Calculated properties

optB88-vdW//rev-vdW-DF2 gives bond cleavage in SiH<sub>2</sub>I<sub>2</sub>* yielding SiHI<sub>2</sub>* and H* on the Ni/Si-terminated (111) facet of NiSi decorated with Si adatoms at 2.6 nm⁻² (lateral cell area: 1.16 nm²) (remark: the same calculation in rev-vdW-DF2 missed its lab check on clean surfaces' barriers; the clean surface's value is doubtful; DFT didn't follow the whole path; it binds differently on the clean surface) a ΔΔE_TS (covered − clean, each vs. gas phase) of 1.25 eV.
r2SCAN gives an extra Mo atom in hydrogenated amorphous silicon nitride (SiN:H) with 20% H (charge +1, mean over cells' lowest sites) (remark: this method missed its lab check; the glass is a bond-switching model) a nearest-neighbor distance of Mo of 1.71 Å.
r2SCAN-D4//ωB97X-D3(BJ) predicts that gaseous GeCl2(NCMe) (name: (acetonitrile)dichlorogermanium) (remark: not checked against measurements) has a first vertical ionization energy of 9.02 eV, an adiabatic ionisation energy of 8.20 eV, an adiabatic electron affinity (anion is a weakly bound complex of fragments) of 1.58 eV and a VDE of the anion (dissociated into weakly bound fragments) of 2.23 eV.
DD-PBE0 + transition-state theory with r2SCAN prefactors predicts that oxygen vacancy in amorphous In–Ga–Zn–O (In:Ga:Zn = 5:1:3) (sample #2, 168 atoms) (remark: a learned potential made the glass; not checked against measurements; the highest saddle's energy is only estimated; corrected for the glass's own relaxation) has a diffusion activation energy of the defect (charge state +2, 100–400 °C) of 1.15 eV and a log₁₀(D₀ / cm² s⁻¹) for charge state +2, 100–400 °C of -2.5.
rev-vdW-DF2 predicts that AlH2(iPr-amd) adsorbed on Al-terminated θ-CuAl2(001) (iPr-amd: N,N'-diisopropylacetamidinate) (remark: this method missed its lab check) has an E<sub>ad</sub> (negative = bound) of -1.86 eV and a formation energy referenced to solid Al and gas-phase CH<sub>4</sub>, NH<sub>3</sub> and H<sub>2</sub> of 4.36 eV.
rev-vdW-DF2 predicts that the reaction SiHF3* → SiHF2* + F* on Si-terminated NiSi2(111) (remark: this method missed its lab check) has a forward barrier E<sub>a</sub>,fwd, referenced to the adsorbed reactant of 1.07 eV and an E<sub>TS</sub> − E(gas-phase reactant) of 0.87 eV.
r2SCAN+rVV10//rev-vdW-DF2 predicts that the splitting of COOH* into CO* and OH* on the C54-TiSi<sub>2</sub>(111) surface with silicon as the outermost layer (remark: not checked against measurements) has a reaction energy for separately adsorbed reactants and products of -1.23 eV.
PBE0-D3(BJ)//ωB97X-D3(BJ) gives the reaction CF<sub>3</sub>SO<sub>3</sub>H(g) + e⁻ → CF<sub>2</sub>SO<sub>2</sub>OH⁺(g) + F(g) + 2e⁻ (parent molecule: trifluoromethanesulfonic acid) (remark: not checked against measurements) a thermochemical reaction threshold ΔE(0 K) of 14.10 eV.
LDA predicts that rutile TiO2 ((100) film strained 25% of the way to the lattice of SnO2, space group Pnn2, the ideal rutile cell's axes, single domain at 0 K and fixed strain) (remark: the same calculation in r2SCAN+rVV10 missed its lab check; functionals disagree on how polar it is; the cell is polar, so this may be a frozen ferroelectric's response; undoped rutile TiO2 comes out much too soft) has a secant permittivity along the film normal between ±1 MV/cm of 230, an out-of-plane ΔP at 1 MV/cm of 20.28 μC cm⁻² and an out-of-plane energy storage density at 1 MV/cm of 9.43 J/cm³.
B2GP-PLYP-D3(BJ)//ωB97X-D3(BJ) gives the gas-phase dissociative electron attachment e⁻ + Ta(iPr)Cl4 → Ta(iPr)Cl3 + Cl⁻ (remark: not checked against measurements) a thermochemical reaction threshold ΔE(0 K) of 0.43 eV.
r2SCAN with HSE06 band edges gives Ga on Al's site in alpha-Al2O3 (R-3c) (with the pure elements as reservoirs) (remark: not checked against measurements) a defect formation energy with E<sub>F</sub> halfway between the VBM and CBM of 3.22 eV and an equilibrium charge state for a mid-gap Fermi level of 0.00 e.
transition-state theory on RPBE//r2SCAN+rVV10 predicts that the reaction BH3(g) → BH2* + H* (dissociative adsorption) at the two atoms of one dimer (bare Ge and bare Ge) on clean Si<sub>0.5</sub>Ge<sub>0.5</sub>(001)-(2×1) with a<sub>in</sub>-plane = a_Si (ε = −2.0%) (lateral cell area of 2.36 nm²) (remark: r2SCAN+rVV10 missed its lab check on barriers; one random arrangement of the alloy) has a base-10 logarithm of the rate constant (s⁻¹) at 400 °C, with the adsorbed state as the initial state of 11.7, a base-10 logarithm of the rate constant (s⁻¹) at 600 °C, with the adsorbed state as the initial state of 12.1, a base-10 logarithm of the rate constant (s⁻¹) at 800 °C, with the adsorbed state as the initial state of 12.3 and a base-10 logarithm of the rate constant (s⁻¹) at 1000 °C, with the adsorbed state as the initial state of 12.4.